| compound | system | method | remark | ε(0/-1) − E_VBM, Si [eV] | separation of the Si conduction-band bottom from the 0/-1 charge-state transition level, E_CBM − ε [eV] | E(0/-1) − E_V, with E_V of amorphous SiO₂ [eV] | energy from the 0/-1 transition level up to the amorphous SiO₂ CBM [eV] |
|---|---|---|---|---|---|---|---|
| SiO₂/Si(110) interface | Si dangling bond (backed by three Si, a centre of the Pb family) near the interface, 0.8 angstroms inside the silicon from interface 2 | hybrid DFT (HSE06) | one site in one model; one charge is only metastable; this method failed its lab check | 1.14 | -0.01 | 4.74 | 2.74 |